Simulation summary

InTa<sub>2</sub>Ti<sub>2</sub> (I4/mmm) by PBEsol + SOC => plasma energy (a) 5.2 eV, plasma energy (c) 1.8 eV
KAu5 (P6/mmm) by PBEsol + SOC => plasma energy 5.1 eV, root mean square Fermi speed 0.93 ×10⁶ m/s, states of both spins at Fermi level 0.24 per eV per atom, electron phonon coupling lambda 0.24, transport electron phonon coupling 0.23, phonon energy below which half of the transport coupling lies 7.5 meV